1. amorphous InGaZnO4, O atom (bonded to 2 In and 2 Zn; 2.92 Å from the defect) at an O vacancy holding two H (charge +2; as one H on metal and a hydroxyl; the missing O was bonded to 3 In and 1 Zn; nearest metals Zn at 1.7 Å, In at 2.2 Å, In at 2.3 Å, In at 2.5 Å and Zn at 3.0 Å): DFT-r2SCAN (remark: such values missed their lab check; a learned potential made the glass) nuclear quadrupole coupling constant C_Q of ¹⁷O -2.73 MHz, quadrupolar asymmetry parameter ηQ 0.66